DFT results

r²SCAN run on La₇IrO₁₂(213̄1) in R3̄ (remark: may be polar) finished: surface energy = 1.0 J/m2
r2SCAN+rVV10 run on LiMg₃IrPtGa₂(0001) in P3m1 finished: surface energy = 0.8 J/m2
r²SCAN run on PdBi₃(100) in Im3̄ finished: surface energy = 0.5 J/m2
r²SCAN run on HfSnO₄(111) in P2/c finished: surface energy = 1.5 J/m2
r²SCAN run on Sc₃TaFe₈(110) in P4̄m2 finished: surface energy = 2.4 J/m2
r2SCAN+rVV10 run on Ba₅BeB₂N₆(001) in I4/mmm finished: surface energy = 0.8 J/m2
r²SCAN run on MgAl₂Si₂O₈(120) in Cmce finished: surface energy = 1.0 J/m2
r²SCAN run on CuMnSe₂(110) in I4̄2d finished: surface energy = 0.5 J/m2
r²SCAN run on K₃Na₉BiNb₃O₁₆(022̄1) in R3m (remark: may be polar) finished: surface energy = 0.4 J/m2
r²SCAN run on CaCuAl(100) in Imma finished: surface energy = 0.9 J/m2
r2SCAN+rVV10 run on Ga₃₈As₃₃(0001) in P31m finished: surface energy = 1.0 J/m2
r²SCAN run on MgWN₂(0001) in P6₃/mmc (remark: may be polar) finished: surface energy = 3.7 J/m2
r²SCAN run on La2O2Te in I4/mmm, (001) surface (remark: may be polar) finished: surface energy = 1.6 J/m2
r2SCAN+rVV10 run on ordered CaSe₀.₅S₀.₅(112̄0) in R3m finished: surface energy = 1.0 J/m2
r²SCAN run on CuTaO₃(101̄0) in R3̄c finished: surface energy = 0.7 J/m2
r²SCAN run on BiCu₂BS₄(101) in I4̄ finished: surface energy = 0.1 J/m2